Simulation summary

Crystal & Space group & Functional & Result \\
\hline
Sc$_4$SbAs$_2$Se & P2/m & r2SCAN & ⟨q$_{Bader}$⟩(Sc) 1.64 e; ⟨q$_{Bader}$⟩(Sb) -1.57 e; ⟨q$_{Bader}$⟩(As) -1.78 e; ⟨q$_{Bader}$⟩(Se) -1.43 e \\
VSiO3 & C2/c & r2SCAN+U & ⟨q$_{Bader}$⟩(V) 1.55 e; ⟨q$_{Bader}$⟩(Si) 3.31 e; ⟨q$_{Bader}$⟩(O) -1.62 e \\